gaseous (allyl)(cyclopentadienyl)palladium (PdCp(allyl)), C atom (bonded to 2 H, C and Pd; one of 2 alike), one molecule in free space / RPBE ΔSCF on r²SCAN+rVV10 geometries (remark: its lab check passed, but lacked some of these elements) / C 1s core-electron binding energy (CEBE) relative to vacuum after calibration to a single measured line: 289.89 eV / ΔBE(C 1s) vs. gas-phase CH<sub>4</sub> (reference C bonded to 4 H): -0.95 eV
WSi<sub>2</sub> [I4/mmm], free-standing 1.19 nm thick (101) film, 12-atomic-layer slab, both surfaces Si-terminated, unrelaxed spacing of 0.99 Å to the subsurface W layer, T = 300 K, transport along [1-1-1] / r2SCAN (remark: not checked against measurements) / ballistic conductance divided by width (G<sub>b</sub>/W): 6.71 G₀/nm / Sharvin conductance per unit cross section G<sub>Sh</sub>/A: 0.437 ×10¹⁵ S/m² / conductance per unit cross section relative to bulk in the ballistic limit: 2.87 / electrical conductivity normalized to the bulk value for the same constant relaxation time: 1.34
Mo (110), bare, reaction [C4H7O]* + Ru(EtCp)2 → EtCp* + [C4H7O]Ru(EtCp)* (Ru(EtCp)2 = bis(ethylcyclopentadienyl)ruthenium) at a full inhibitor layer of butanal (bound by butanal → C4H7O* + ½ H2; 5.9 per nm²), less one molecule per cell,, in-plane cell area 1.54 nm² / optB88-vdW//r²SCAN+rVV10 (remark: not checked against measurements; from a constrained structure, not a true saddle) / apparent barrier (transition state vs. separated reactants): 5.39 eV / E<sub>TS</sub> − E<sub>IS</sub>, with the adsorbed state as initial state (IS): 6.29 eV
Zr<sub>2</sub>Al<sub>2</sub>O<sub>7</sub> glass, reaction Zr-O + H2O → Zr-OH + H-O of one molecule with one Zr-O bond, scission of a representative 2.06 Å bond, with 8 O around the attacked zirconium and 3 Zr around the leaving oxygen, whose other bonds lie 111° and 121° from it / r²SCAN on r²SCAN+rVV10 geometries (remark: the same calculation in r2SCAN+rVV10 missed its lab check on reaction energies; a learned potential made the glass; other bonds change too; the search is unsure in glasses with a metal; the attacked bond doesn't fully break) / Δ<sub>r</sub>E relative to the infinitely separated molecule and glass, negative if exoergic: 1.80 eV
the gas-phase dissociative electron attachment e⁻ + RhO3 → RhO2 + O⁻ / r²SCAN-D4//ωB97X-D3(BJ) (remark: not checked against measurements; the double hybrid and the other functionals disagree) / thermochemical threshold at 0 K: 2.25 eV
amorphous Si<sub>3</sub>N<sub>4</sub> with 4.3×10¹⁴ cm⁻² NH<sub>2</sub> and 4.3×10¹⁴ cm⁻² NH, reaction N-H* + Ru(cymene)(chd) → N-Ru(cymene)(chd·H)* (Ru(cymene)(chd) = (1,3-cyclohexadiene)(p-cymene)ruthenium) at a full inhibitor layer of acetic acid (bound by AcOH + NH2* → C2H3O2* + NH3; 4.3 per nm²), in-plane cell area 1.16 nm² / optB88-vdW//r²SCAN+rVV10 (remark: not checked against measurements; a spectator ligand has slipped on or left its metal; its edge-sharing tetrahedra may be unusually reactive; one patch of a glass that a learned potential made; the slab has a lower form) / apparent barrier (transition state vs. separated reactants): 1.67 eV / E<sub>TS</sub> − E<sub>IS</sub>, with the adsorbed state as initial state (IS): 2.90 eV / TS energy on the inhibited surface relative to that on the uninhibited surface, each at its best site: 1.38 eV / energy of the adsorbed products relative to the separated reactants: 0.72 eV
amorphous In-Zn-O with In:Zn = 1:1, In atom (neighbours O at 2.11, 2.21, 2.22, 2.51 and 2.60 Å; nearest metal Zn at 3.08 Å; 1.88 Å from the defect) with the most spin in its sphere at an O vacancy (charge +1; the missing O was bonded to 4 In; nearest metals In at 1.9 Å, In at 2.2 Å, In at 2.7 Å, In at 2.7 Å and Zn at 3.1 Å) / LAK on r²SCAN geometries (remark: a learned potential made the glass; it may ionize in a larger cell; this form is never the stable one in HSE06) / atomic s spin population ρ<sub>s</sub> in the PAW sphere: 0.127 electrons / p contribution to the atom's net spin in its projector augmented-wave (PAW) sphere: 0.060 electrons / spin-up minus spin-down d occupation in the atom's PAW sphere: 0.000 electrons
low-density amorphous InGaZnO<sub>4</sub> (4.75 g/cm³), H atom (neighbours Ga at 1.55 Å (which has 3 O); nearest O at 2.73 and 2.80 Å) at interstitial H (charge -1; as H on metal; nearest metals Ga at 1.6 Å, In at 2.9 Å, Zn at 2.9 Å, In at 3.1 Å and Zn at 3.1 Å) / HSE06 on r²SCAN geometries (remark: such values missed their lab check, which had only other elements; a learned potential made the glass; the structure isn't a minimum in HSE06; usually not the lowest form at this charge; includes a lasting rearrangement of the glass) / electric quadrupole coupling constant C_Q of the ²H nucleus: 0.080 MHz / EFG asymmetry parameter η: 0.01
yttrium–tellurium neutral-atom pair in isolation, lowest electronic state found, relative to the separated-atom limit / scalar-relativistic MP2 (remark: not checked against measurements) / V(r = 0.9 Å): 383.2 eV / V(r = 1 Å): 252.1 eV / V(r = 1.1 Å): 170.9 eV / V(r = 1.2 Å): 117.1 eV / V(r = 1.3 Å): 80.30 eV / V(r = 1.4 Å): 55.25 eV
coincidence interface of Rh(111) with Ti-terminated TiN(111), coincidence-site match of 16:13 surface cells, θ = 13.9°, TiN strain -0.4%, -0.4% / r2SCAN (remark: not checked against measurements; an idealized interface) / W<sub>sep</sub> for cleavage within the Rh, interfacial Rh layer left on the interface: 3.40 J m⁻²
alpha-quartz SiO<sub>2</sub>, substitutional P on the O site (P<sub>O</sub>), charge +1, spin 1, about C1 symmetry, nucleus: O with 2 Si at 1.62 to 1.63 Å, 2.87 Å from the atom with the most spin / PBEsol on HSE06 geometries (remark: the ground state is unsure) / ¹⁷O hyperfine coupling (A<sub>xx</sub> + A<sub>yy</sub> + A<sub>zz</sub>)/3: -15.8 MHz / anisotropic ¹⁷O hyperfine coupling constant b (A∥ = a + 2b): -4.64 MHz / ¹⁷O NQCC: -4.58 MHz / Voronoi spin population of the atom: 0.070 electrons
aminated monoclinic HfO<sub>2</sub>(001) (bridging NH<sub>2</sub>: 3.8 nm⁻², bridging OH: 3.8 nm⁻²), surface O atom (bonded to H and 2 Hf, and to Hf of the adsorbate; donating an H bond to O; 0.9 Å below the adsorbate-free surface's top heavy atom) beside the adsorbed product of the step N-H* + Hf(NMe2)4 → N-Hf(NMe2)3* + HNMe2, areal coverage of 0.95 per square nanometer / r²SCAN+rVV10 (remark: the surface is metastable, as it has a lower form; the product may have lower forms) / oxygen–hydrogen bond length: 0.98 Å / minimum O–Hf bond length: 2.19 Å / longest O–Hf bond length: 2.20 Å / substrate–adsorbate bond distance d(O–Hf): 2.50 Å / H-to-acceptor separation in the H bond donated to oxygen: 1.79 Å
SiC [P6<sub>3</sub>mc], C vacancy at the Si core of the basal 90° Shockley partial, 4H polytype, Burgers vector 1/3⟨1-100⟩, line along ⟨11-20⟩, glide plane (0001), core structure: glide set, with the double-period reconstruction, one defect per 12.3 Å of line / HSE06 on r²SCAN geometries (remark: not checked against measurements) / (+2/+1) transition level above the bulk valence band maximum for the defect in bulk material: 1.67 eV / (+1/0) transition level above the bulk valence band maximum for the defect in bulk material: 1.73 eV / (0/-1) transition level above the bulk valence band maximum for the defect in bulk material: 2.73 eV / (-1/-2) transition level above the bulk valence band maximum for the defect in bulk material: 2.74 eV
wurtzite GaN [P6<sub>3</sub>mc], interstitial Cr atom (Cr<sub>i</sub>) / HSE06 (remark: a lower state may be missing; less sure for a partly filled d or f shell; the host's gap may be too narrow; this method missed its lab check) / (2+/3+) level relative to the valence band maximum: 1.37 eV / (2+/3+) level's depth below the conduction band minimum: 1.85 eV / (+/2+) level relative to the valence band maximum: 2.43 eV / (+/2+) level's depth below the conduction band minimum: 0.79 eV / (0/+) level relative to the valence band maximum: 3.03 eV / (0/+) level's depth below the conduction band minimum: 0.19 eV
monolayer h-BN, etch step F2(g) → F (near the surface, with no covalent bond to it) + F (on 1 B) (F2 breaking its F-F bond), A<sub>cell</sub> = 1.35 nm² / rev-vdW-DF2//r²SCAN+rVV10 (remark: not checked against measurements; a spin crossing wasn't calculated) / E(TS) − E(adsorbed reactants): 0.18 eV / E(TS) − E(separated reactants): -0.20 eV / effective barrier (largest energy rise from an earlier to a later state along the pathway): 0.18 eV
Lu-doped rocksalt Al<sub>0.83</sub>Sc<sub>0.17</sub>N with 12.5% of the cation sites substituted, cell and ions relaxed to zero stress, single Al<sub>34</sub>Sc<sub>8</sub>Lu<sub>6</sub>N<sub>48</sub> SQS cell / r²SCAN+rVV10 / average Bader charge per Al atom: 2.52 e / average Bader charge per Sc atom: 1.89 e / average Bader charge per Lu atom: 1.94 e / average Bader charge per N atom: -2.34 e
substitution equilibrium [In(H<sub>2</sub>O)<sub>6</sub>]³⁺ + Br⁻ ⇄ [InBr(H<sub>2</sub>O)<sub>5</sub>]²⁺ + H<sub>2</sub>O in aqueous medium / r²SCAN-D4/SMD//B3LYP-D4 with 12 explicit outer waters (remark: the same calculation in ωB97M-V/SMD missed its lab check; the method's mean absolute error on like measurements is 1.9 log units) / binding constant expressed as log10 K at 25 °C: 2.2
θ-CuAl<sub>2</sub> [I4/mcm], substitutional Zr on the Cu site (Zr<sub>Cu</sub>) / RPBE (remark: not checked against measurements) / minimum principal component of the elastic dipole tensor (positive = expansive): 2.1 eV / intermediate eigenvalue of the elastic dipole tensor (positive for lattice expansion): 11.6 eV / largest principal value of the elastic dipole tensor (positive for lattice expansion): 20.6 eV
SiO<sub>2</sub>/Si<sub>3</sub>N<sub>4</sub> (model 2), Si atom (bonded to 4 N at 1.71 to 1.78 Å; 5.1 Å into the amorphous Si3N4 from the interface) in a stack / HSE06 ΔSCF (remark: atoms' shifts narrowly missed their lab check; one small model of the interface; the frozen core made Si's shifts 12% too large in test molecules) / Si 2p BE shift (reference: mean peak position inside the amorphous Si<sub>3</sub>N<sub>4</sub> film): -0.03 eV
hydroxylated α-Al2O3(0001), with 15.3 bridging OH per nm², band of the O-H stretch of weakly hydrogen-bonded OH bonded to two Al (2 modes per cell) at the reacting site after the step O-H* + SiMe3(NMe2) → O-SiMe3* + HNMe2, 1.4 nm² cell / PBEsol (remark: the product may have lower forms) / ⟨d⟩ of the stretching bonds: 0.969 Å
cubic CaF<sub>2</sub>, substitutional In on the Ca site (In<sub>Ca</sub>) / G₀W₀@r²SCAN + r²SCAN relaxation energies (remark: the host's gap may be too narrow; not converged with the cell's size; not checked against measurements) / (-/+) level relative to the valence band maximum: 7.42 eV
gaseous SnEt2Cl2, name: dichlorodiethyltin / ωB97X-D3(BJ) / q<sub>Hirshfeld</sub>(Sn): 0.53 e / stockholder (Hirshfeld) charge on each ethyl ligand: -0.04 e / Hirshfeld atomic charge of each Cl: -0.23 e
C in place of one Si atom 2.6 Å below the Si/Ti-terminated Ti5Si3(0001) surface / rev-vdW-DF2 (remark: this method missed its lab check on pure metals) / substitution energy E<sub>subst</sub> with CH<sub>4</sub> gas minus 2 H<sub>2</sub> as the C source and solid Si as the Si sink: 2.76 eV / energy of the impurity at this site relative to the same kind of site 5.1 Å deep (negative means more stable here): -0.08 eV
Lu-doped, O-deficient tetragonal ZrO<sub>2</sub> (P42/nmc) with Lu on 6.25% of cation sites and compensating vacancies on 1.56% of O sites, ε<sub>xx</sub> = ε<sub>yy</sub> = 0% referred to the polar phase's (111) plane, this phase's own lowest-energy orientation, one SQS realization, Zr<sub>30</sub>Lu<sub>2</sub>O<sub>63</sub> / r²SCAN+rVV10 / average Bader charge per Lu atom: 2.24 e / average Bader charge per Zr atom: 2.69 e / average Bader charge per O atom: -1.35 e
Mo-decorated Σ3(111)/[1-10] coherent twin GB in fcc-Cu, 1.51 solute atoms/nm² / r2SCAN (remark: this method missed its lab check; the solute's site lies off the boundary plane) / lowest segregation energy E<sub>seg</sub>,min with respect to the most stable solute site in bulk Cu (negative if bound): -0.02 eV
interstitial O in amorphous In-Ga-Zn oxide (In:Ga:Zn = 1:1:2), charge 0, as a peroxide ion, with O bonded to Ga at 2.13 Å, Zn at 2.16 Å, In at 2.22 Å, and O bonded to Ga at 1.91 Å, Zn at 2.10 Å, Zn at 2.11 Å / r2SCAN (remark: a learned potential made the glass) / d(O–O): 1.518 Å / highest harmonic wavenumber of the defect with the host atoms frozen: 816 cm⁻¹ / average Bader effective charge of the O in question: -0.72 e
amorphous In-Ga-Zn oxide (In:Ga:Zn = 1:2:1), O atom (of a hydroxyl; neighbours Ga at 1.90 Å (which has 4 O), Ga at 1.97 Å (5 O); H at 0.971 Å; 0.97 Å from the defect) at interstitial H (charge +1; as a hydroxyl; nearest metals Ga at 2.4 Å, Ga at 2.4 Å, Zn at 2.4 Å, Ga at 2.7 Å and Zn at 2.8 Å), 1 eV broadening, energy scale calibrated to ZnO's measured peak / r²SCAN with half a core hole (remark: not checked against measurements; a learned potential made the glass) / maximum cross section σ<sub>max</sub> of the sole O K-edge absorption peak: 1.36 Mb
iPrOH adsorbed on hydroxylated wurtzite ZnO(10-10), with 3.0 terminal OH, 3.0 bridging OH and 3.0 H2O per nm², molecular adsorption, coverage 0.75 nm⁻² / rev-vdW-DF2//r²SCAN+rVV10 (remark: not checked against measurements) / adsorption energy (negative if bound): -0.74 eV
gas-phase oxidative addition RhCp + NH3 → RhH(NH2)Cp / CCSD(T)//ωB97X-D3(BJ) (remark: the same calculation in ωB97M-V missed its lab check on activation energies; its basis overbinds saddles with such heavy atoms, so the barrier is probably too low) / enthalpic barrier at 298 K from infinitely separated reactants along the triplet reaction path: 0.9 kJ mol⁻¹
amorphous Ga-Zn-O with Ga:Zn = 1:5, Zn atom (bonded to 4 O; to 3 O without the defect; 2.75 Å from the defect) at an O vacancy (charge +2; the missing O was bonded to 4 Zn; nearest metals Zn at 1.9 Å, Zn at 2.4 Å, Zn at 2.7 Å, Zn at 2.8 Å and Ga at 3.1 Å) / r2SCAN (remark: not checked against measurements; a learned potential made the glass; includes a lasting rearrangement of the glass; without the cell's charged background, about 0.2 eV higher per unit of positive charge; with the core hole its sign may differ) / initial-state zinc 1s core-electron binding energy minus its mean value in the film without defects: 0.35 eV / Zn 1s binding energy shift in the initial-state approximation, relative to the same atom without the defect: -0.20 eV
Al-doped, O-deficient tetragonal Hf<sub>0.5</sub>Zr<sub>0.5</sub>O<sub>2</sub> (P42/nmc) with Al on 6.25% of cation sites and compensating vacancies on 1.56% of O sites, ε<sub>xx</sub> = ε<sub>yy</sub> = 0% referred to the polar phase's (111) plane, this phase's own lowest-energy orientation, one SQS realization, Hf<sub>15</sub>Zr<sub>15</sub>Al<sub>2</sub>O<sub>63</sub> / r²SCAN+rVV10 (remark: the tetragonal cell is distorted, and is tetragonal only on average) / average Bader charge per Al atom: 2.58 e / average Bader charge per Hf atom: 2.73 e / average Bader charge per Zr atom: 2.70 e / average Bader charge per O atom: -1.37 e
single Na atom on unsupported pristine monolayer hexagonal BN at 6% equibiaxial tensile strain / r²SCAN+rVV10 (remark: not checked against measurements) / out-of-plane migration barrier through the layer from the landing site: 6.68 eV